Relaxed structures from a DFT study of F on O's site next to interstitial H in ZrSiO4 (I41/amd)

They can include metastable forms, forms that only their symmetry keeps from distorting, and reference structures, such as a clean host or a free molecule. Many lattices were held, and may come from another functional. Learned potentials proposed many of the starting structures, and made any amorphous part.

A supercell with the defect (1 F, 1 H, 119 O, 30 Si and 30 Zr atoms, charge +1, net moment 1 μB), relaxed in HSE06:
181
Lattice="-9.9342 3.3114 -8.982 3.3114 9.9342 8.982 9.9342 -3.3114 -8.982" pbc="T T T"
O -0.031 0.426 -16.79
Si -0.015 1.65 -15.717
O 1.199 1.647 -14.635
O -1.237 1.662 -14.642
Zr -3.313 1.748 -14.203
O 3.303 -0.437 -13.805
O -0.008 3.749 -13.143
Zr 0.004 1.651 -12.721
O -4.521 1.657 -12.309
O -2.097 1.667 -12.304
O 2.089 1.653 -12.302
O 2.092 4.961 -11.637
Zr -0.003 4.964 -11.252
Zr 6.624 -1.639 -11.244
Si -3.311 1.661 -11.22
Si 3.311 1.657 -11.227
O 0 0.437 -10.812
O -6.613 2.875 -10.809
O 0.015 2.875 -10.803
O -3.316 2.878 -10.151
O 3.311 0.441 -10.148
O 3.304 2.875 -10.149
O 3.311 7.052 -10.138
Si 0.003 1.65 -9.729
Si 6.621 1.672 -9.736
Zr -3.331 4.96 -9.739
Zr 3.328 4.96 -9.72
O 5.404 -1.617 -9.321
O 7.841 -1.61 -9.319
O -1.23 4.898 -9.334
O -5.406 4.988 -9.299
O 1.222 5.016 -9.279
O 5.413 4.984 -9.314
O 1.218 1.644 -8.65
O -1.217 1.654 -8.654
O 5.406 1.676 -8.654
O 1.201 8.294 -8.652
Si 6.623 -1.556 -8.262
Si -0.018 4.868 -8.278
Zr -3.312 1.653 -8.231
Zr 3.312 1.657 -8.232
Si -6.633 4.968 -8.231
Zr 3.34 8.267 -8.247
O 3.318 -0.443 -7.817
O -3.364 3.748 -7.832
O 3.331 3.755 -7.821
O -3.198 6.18 -7.788
O 3.324 6.186 -7.815
O 6.62 -0.38 -7.152
O -6.641 3.748 -7.159
O 0.028 3.731 -7.159
O 6.636 3.773 -7.161
O -6.639 6.185 -7.154
O -0.288 6.205 -7.217
O 6.633 6.203 -7.159
H -1.271 6.309 -7.223
Zr 0.028 8.503 -6.834
Zr 0.005 1.609 -6.722
Zr 6.62 1.707 -6.744
Si -3.353 4.936 -6.727
Si 3.34 4.966 -6.732
O -2.102 1.647 -6.329
O 2.101 1.634 -6.324
O -4.533 1.659 -6.317
O 4.533 1.666 -6.315
O 8.715 1.659 -6.318
O -2.017 8.245 -6.293
O 2.04 8.243 -6.298
O -4.485 8.269 -6.337
O 4.498 8.279 -6.33
O -4.58 4.982 -5.674
O 2.144 4.981 -5.655
O 4.566 4.971 -5.665
O 8.723 4.972 -5.651
O -2.157 4.904 -5.648
Si -3.312 1.653 -5.244
Si 3.312 1.652 -5.24
Si 9.932 1.654 -5.242
Zr 0 4.824 -5.171
Zr -6.641 4.963 -5.235
Zr 6.628 4.987 -5.234
Si -3.277 8.272 -5.246
Si 3.293 8.273 -5.24
O 0.013 9.52 -4.853
O -0.001 0.346 -4.803
O 6.618 0.471 -4.81
O -0.004 2.734 -4.834
O 6.623 2.897 -4.821
O -6.626 7.052 -4.818
O 6.615 7.071 -4.822
F 0.037 7.125 -4.696
O 3.318 0.433 -4.163
O -3.321 2.862 -4.155
O 3.304 2.865 -4.158
O 9.934 2.868 -4.158
O -3.293 7.061 -4.166
O 3.306 7.068 -4.153
O -3.29 9.494 -4.175
O 3.292 9.498 -4.173
Zr 3.306 4.962 -3.756
Si -0.003 1.565 -3.732
Si 6.618 1.691 -3.737
Zr -3.312 4.964 -3.747
Zr 9.937 4.971 -3.749
Si -6.627 8.264 -3.736
Si 6.623 8.284 -3.743
Si 0.011 8.435 -3.674
O -5.41 4.968 -3.324
O -1.237 4.972 -3.273
O 1.217 4.961 -3.289
O 5.403 4.968 -3.319
O 7.842 4.977 -3.315
O -1.216 1.611 -2.651
O 1.213 1.61 -2.653
O 5.403 1.673 -2.658
O 7.836 1.674 -2.665
O -5.406 8.274 -2.662
O -1.221 8.313 -2.672
O 1.233 8.323 -2.658
O 5.407 8.29 -2.664
O 7.838 8.275 -2.665
Zr 3.3 1.659 -2.248
Si -0.005 4.968 -2.219
Si 6.619 4.971 -2.244
Zr -3.328 8.282 -2.25
Zr 3.337 8.273 -2.239
O 3.305 3.746 -1.827
O 9.915 3.744 -1.817
O -3.321 3.761 -1.826
O -3.32 6.201 -1.828
O 3.312 6.186 -1.823
O 9.945 6.196 -1.84
O -3.307 10.375 -1.832
O 6.63 3.759 -1.152
O 0.007 6.197 -1.154
O 6.61 6.189 -1.163
O 0.001 10.371 -1.169
O 0.002 3.747 -1.147
Si 3.303 4.963 -0.752
Si 9.929 4.981 -0.775
Zr 6.626 8.29 -0.752
Si -3.303 11.591 -0.752
Zr 0.002 1.65 -0.747
Zr 0.006 8.275 -0.71
O 2.09 1.65 -0.33
O -2.089 8.289 -0.336
O 2.101 8.267 -0.327
O 4.537 8.269 -0.328
O -2.094 4.985 0.324
O 2.095 4.965 0.336
O 4.527 4.952 0.327
O 8.722 5.032 0.323
O -4.524 11.591 0.325
O -2.092 11.589 0.33
Zr 6.594 4.986 0.732
Si -3.301 8.3 0.745
Si 3.318 8.259 0.749
Zr 0 4.96 0.755
O -0.002 2.866 1.173
O 0 7.06 1.176
O 6.649 7.055 1.175
O 0.004 9.489 1.171
O 3.326 7.039 1.823
O 9.939 7.149 1.799
O 3.315 9.473 1.827
Si 6.633 8.28 2.247
Zr -3.311 11.597 2.249
Zr 3.31 4.951 2.251
Si 0.005 8.275 2.255
O 1.218 4.962 2.667
O 1.223 8.263 3.327
O 5.419 8.266 3.326
O 7.858 8.285 3.319
Zr 3.317 8.238 3.742
O 3.32 6.16 4.16
O 0.004 10.369 4.813
Zr 6.618 8.279 5.241
O 2.09 8.243 5.668
O 4.533 8.249 5.666
Si 3.311 8.261 6.738
O 3.311 9.478 7.82
